We ran r²SCAN+rVV10 on P-4m2 Ga2AsP(001) [zincblende (100)] on Cmce Bi2TeO6(010) and found that its smallest cross-interface atomic separation is 1.63 Å.
We ran HSE06 on Pm replacing Cu (Pm_Cu) in VCu3Te3S (R3m, #160) (remark: further charges may be stable; 4f levels left out) and found that its (+1/0) donor level above the valence band is 0.07 eV and its donor ionization energy (+1/0) is 0.98 eV.
When RhNi14Cr (Amm2, #38) is calculated with r²SCAN+SOC, the orbital magnetic moment of chromium with spins along the b axis is -0.016 μB, the orbital magnetic moment of rhodium with spins along the b axis is 0.016 μB, the Cr orbital magnetic moment (spin quantization axis along c) is 0.010 μB and the Rh orbital magnetic moment (spin quantization axis along c) is -0.006 μB.
When OsRuSrO6 (P312, #149) is calculated with r2SCAN, the 298 K rms displacement ⟨u_c²⟩^(1/2) of oxygen atoms is 0.098 Å and the rms displacement of O perpendicular to c at 298 K is 0.087 Å.
When La5InAl2 (I4/mcm) is calculated with r2SCAN, the EFG tensor eigenvalue V_zz for In is -0.32 ×10²¹ V/m², the In NQCC (absolute value) is 6.02 MHz, the max. NQR freq. (In) is 1.00 MHz, the EFG tensor eigenvalue V_zz for Al is 0.37 ×10²¹ V/m², the EFG asymmetry (Al) is 0.19 and the Al NQCC (absolute value) is 1.30 MHz.
We ran r²SCAN+U on A-site-ordered perovskite Fe4Cu3HoO12 (Im-3, #204) (T/K = 300) and found that its phonon thermal conductivity is 2.3 W/(m K), its κ_ph with boundary scattering for 100 nm grains is 2.1 W/(m K) and its lattice component of thermal diffusivity is 0.72 mm²/s.
When Fe2Ca3N4 (Imm2, #44) is calculated with r2SCAN, the one-dimensional rms displacement of Ca atoms at 0 K is 0.051 Å, the one-dimensional rms displacement of Fe atoms at 0 K is 0.042 Å and the one-dimensional rms displacement of N atoms at 0 K is 0.063 Å.
When V4NaO10 (P-1, #2) is calculated with r²SCAN+U, the saturation magnetisation μ_0M_s is 0.060 T.
When Pbcn W2C(010) on Pm-3m MgAg(111) is calculated with r²SCAN+rVV10, the interface separation energy is 2.95 J m-2, the smallest cross-interface atomic separation is 2.21 Å and the contact potential V_c is 0.50 eV.
We ran r²SCAN+SOC on electrons in Ti2La2O5Se2 (C2/m, #12) (remark: The undoped crystal's own electrons and holes change the coefficient by 10 μV/K or more up to 10¹⁹ per cm³ at 900 K, and the second set's often at heavier doping and lower temperature too. Those values hang on the gap, and on giving electrons and holes the same relaxation time. r2SCAN usually makes a gap too narrow. HSE06 gives these bands a gap of 1.50 eV) and found that its maximum power factor per unit relaxation time (PF/τ) for Seebeck magnitudes ≥ 100 μV/K at 300 K is 5.1 ×10¹⁰ W/(m K² s).
When rock-salt NaF (Fm-3m, #225) is calculated with SCAN, the orientation-averaged shear modulus G is 36.5 GPa and the isotropic Poisson's ratio is 0.238. In experiments on it, the shear modulus is 31 GPa (cubic, polycrystal, 293 K) and the Poisson's ratio is 0.236 (NaCl structure, polycrystal, 298 K, Voigt-Reuss-Hill average of single-crystal constants, from single-crystal elastic constants).
We ran HSE06 on Sb replacing Sn (SbSn) in SnZnCu2SeS3 (P1, #1) and found that its (+1/0) donor level above the valence band is 0.61 eV, its donor ionization energy (+1/0) is 0.55 eV, its acceptor ionization energy (0/−1) is 0.99 eV and its (0/−1) acceptor level below the conduction band is 0.17 eV.
We ran r²SCAN+rVV10 on a GeBi2Te4/Cu2WS4 van der Waals heterostructure and found that its interface dipole barrier is -0.048 eV.
We ran r2SCAN on Cs2LiMnC6N6 (C2/m, #12) and found that its Cs 5p orbital occupancy per atom is 6.0, its normalized first moment of the occupied Cs 5p projected density of states about the VBM is -8.06 eV, its Mn 3d orbital occupancy per atom is 5.5, its normalized first moment of the occupied Mn 3d projected density of states about the VBM is -3.18 eV, its C 2p orbital occupancy per atom is 2.6 and its normalized first moment of the occupied C 2p projected density of states about the VBM is -4.27 eV.
When In3Y2LaTe6 (C2/m, #12) is calculated with r²SCAN+SOC (remark: The undoped crystal's own electrons and holes change the coefficient by 10 μV/K or more up to 10¹⁸ per cm³ at 300 K, up to 10¹⁹ at 600 K and up to 10¹⁹ at 900 K, and the second set's often at heavier doping and lower temperature too. Those values hang on the gap, and on giving electrons and holes the same relaxation time. r2SCAN usually makes a gap too narrow. HSE06 gives these bands a gap of 0.28 eV), the intrinsic thermopower along the third most conductive direction at 600 K is 9 uV/K.
When ScBiS3 (R3c, #161) is calculated with HSE06+SOC, the electrical conductivity per relaxation time σ/τ of the undoped material at 900 K is 0.00050 ×10¹⁸ per Ω m s.